| Formula | Case | Functional | Remark | Result |
|---|---|---|---|---|
| bare germanium (001) wafer surface, 2×1 reconstructed | reaction GeH3C4H9(g) → GeH2C4H9* + H* (dissociative adsorption) at the two atoms of one dimer (bare Ge and bare Ge), 2.56 nm² surface cell | RPBE//r2SCAN+rVV10 | not checked against measurements | reactant adsorption energy (negative if bound) 0.19 eV; reaction energy from separated reactants to product -0.76 eV |
| (0001) face of β-Si3N4 bearing 6.0 NH2 and 6.0 NH per 100 Å² | reaction N-H* + SiH3Cl → N-SiH3* + HCl (first ligand exchange), 1.50 nm² supercell | HSE06-D3(BJ)//r2SCAN+rVV10 with a CCSD(T) cluster correction | not checked against measurements | E_ads before reaction (negative = bound) -0.54 eV; overall reaction energy ΔE (isolated reactants → isolated products) 0.07 eV; reaction energy from isolated reactants to adsorbed products (before desorption) -0.07 eV; desorption energy E_des of the gaseous product 0.14 eV |
| H-terminated Si0.5Ge0.5(100)-(2×1) with one H per dimer atom | reaction Si-H* + AlCl3 → Si-AlCl2* + HCl (ligand exchange on a hydrogen-ended surface), 1.22 nm² surface cell | rev-vdW-DF2//r2SCAN+rVV10 | not checked against measurements; one random arrangement of the alloy | reactant adsorption energy (negative if bound) -0.70 eV; reaction energy ΔE, separated reactants → separated products 0.84 eV; reaction energy from separated reactants to adsorbed products, before desorption 0.35 eV; E_des of the gaseous product 0.49 eV |
| α-cristobalite SiO2(101) with a single-silanol density of 4.9 nm⁻² | reaction O-SiH(NMe2)2* + H2O → O-Si(NMe2)2(OH)* + H2 (co-reactant's ligand exchange; following O-H* + SiH(NMe2)3 → O-SiH(NMe2)2* + HNMe2; the grafted Si is bonded to one O of the surface), 1.63 nm² supercell | rev-vdW-DF2//r2SCAN+rVV10 | not checked against measurements | E_ads before reaction (negative = bound) -0.64 eV; overall reaction energy ΔE (isolated reactants → isolated products) -1.00 eV; energy of reaction ΔE_r at the most favourable site studied (reactants and products both separated) -1.16 eV; reaction energy from isolated reactants to adsorbed products (before desorption) -0.53 eV |
| LiF(100) | ligand transfer F* + Al(NMe2)3 → NMe2* + AlF(NMe2)2, which hands NMe2 to a top Li atom (originally bonded to 5 F), 1.18 nm² surface cell | HSE06-D3(BJ)//r2SCAN+rVV10 | not checked against measurements | reactant adsorption energy before reaction (negative means binding) -1.79 eV; energy of the separated products relative to the separated reactants, in the most stable surface configuration found 1.68 eV |
| hydroxylated m-HfO2(-111) with 2.3 terminal OH and 2.3 μ-OH per nm² | etch step HCl(g) → Cl (on 1 Hf) + H (on 1 O), with the surface's H-O formed, and O-H parted (HCl splitting its H-Cl bond, starting over Hf and O), 1.31 nm² surface cell | rev-vdW-DF2//r2SCAN+rVV10 | not checked against measurements | reactant adsorption energy before reaction (negative means binding) -0.51 eV; reaction energy relative to the separated reactants -1.46 eV |
| Si(110), with one H on each top Si atom | etch step F2(g) → F (on the site's neighbour Si) + F (on the site's own Si), with the surface's Si-Si (the named bond) parted (the first reaction of F2 near the Si-Si chain bond of (*Si)(*SiH)2SiH), 1.25 nm² cell | rev-vdW-DF2//r2SCAN+rVV10 | not checked against measurements; a state is metallic, and so sensitive to the k-mesh; a state may be no true minimum; a structure isn't fully relaxed | E_ads of the reactant (negative if bound) -0.17 eV |
| HfF4(100) | ligand transfer F* + SiCl4 → Cl* + SiFCl3, which hands Cl to a top Hf atom (originally bonded to 6 F; already with 1 Cl in place of as many F), 1.52 nm² surface cell | ωB97M-V//r2SCAN+rVV10 | not checked against measurements | reactant adsorption energy before reaction (negative means binding) -0.62 eV; overall reaction energy, separated reactants to separated products -0.05 eV; reaction energy from the separated reactants to the adsorbed products, before desorption -0.57 eV; desorption energy (E_des) of the gas-phase product 0.52 eV |
| OH-terminated amorphous Al2O3 (7.2 OH/nm²) | reaction O-H* + TiCl4 → O-TiCl3* + HCl (first ligand exchange), 1.11 nm² surface cell | rev-vdW-DF2//r2SCAN+rVV10 | not checked against measurements; one patch of a glass that a learned potential made | reactant adsorption energy (negative if bound) -1.27 eV |
| α-AlF3(01-12) carrying one AlF3 adspecies | ligand transfer F* + CCl4 → Cl* + CFCl3, which hands Cl to the added Al atom (originally bonded to 5 F), 1.92 nm² surface cell | ωB97M-V//r2SCAN+rVV10 | not checked against measurements | reactant adsorption energy before reaction (negative means binding) -0.68 eV; overall reaction energy, separated reactants to separated products 0.07 eV; reaction energy from the separated reactants to the adsorbed products, before desorption 0.65 eV |
| clean β-Ga2O3(010) | ligand transfer O* + BF3 → O-BF2* + F*, which hands F to a top Ga atom (originally bonded to 3 O), 1.37 nm² surface cell | r2SCAN+rVV10 | not checked against measurements; the surface is metastable, as it has a lower form | reactant adsorption energy before reaction (negative means binding) -2.54 eV; reaction energy relative to the separated reactants -2.81 eV |
| fluorinated wz-ZnO(10-10), 11.9 F/nm² | etch step *ZnF + HF(g) → *ZnF-F + H (on 1 O), where F is shared with Zn and Zn (HF splitting its H-F bond), r(Zn–O) 1.88, 1.93 and 1.99 Å, r(Zn–F) 2.05 Å in the initial state, 1.34 nm² cell | RPBE//r2SCAN+rVV10 | not checked against measurements; the surface is metastable, as it has a lower form | E_ads of the reactant (negative if bound) 0.03 eV; product energy relative to the separated reactants -0.11 eV |
| (100)-oriented MgO with a clean surface | ligand transfer O* + TiF4 → O-TiF3* + F*, which hands F to a top Mg atom (originally bonded to 5 O), 1.41 nm² surface cell | RPBE//r2SCAN+rVV10 | not checked against measurements | reactant adsorption energy before reaction (negative means binding) -0.82 eV; reaction energy relative to the separated reactants 0.75 eV |
| hydrogen-terminated InN(000-1) surface | reaction AlCH3(g) + H* → AlH(CH3)* (insertion in a surface bond) at a surface N atom, three out of four top-layer atoms carry H, 1.30 nm² simulation cell | RPBE//r2SCAN+rVV10 | not checked against measurements | reactant adsorption energy (negative if bound) -2.19 eV; reaction energy from separated reactants to product -1.99 eV |
| bare GaAs(110) with an in-plane strain of −1.5% | reaction PH3(g) → PH2* + H* (dissociative adsorption; PH2 goes to the Ga atom and H to the As atom) at two bonded surface atoms (bare Ga and bare As), 1.31 nm² surface cell | r2SCAN+rVV10 | not checked against measurements | reactant adsorption energy (negative if bound) -0.81 eV; reaction energy from separated reactants to product -0.51 eV |
| H-covered GaP(001)-2×2 | reaction GaCl3(g) + H* → GaCl2* + HCl(g) (exchange with a surface group; the molecule's Cl atom bonds to the surface group's H atom, and the rest of the molecule stays on the surface) at a surface P atom, one H on each dimer, 1.18 nm² cell | rev-vdW-DF2//r2SCAN+rVV10 | not checked against measurements | E_ads before reaction (negative = bound) -1.63 eV; overall reaction energy ΔE (isolated reactants → isolated products) 0.31 eV; reaction energy from isolated reactants to adsorbed products (before desorption) -0.07 eV; desorption energy E_des of the gaseous product 0.37 eV |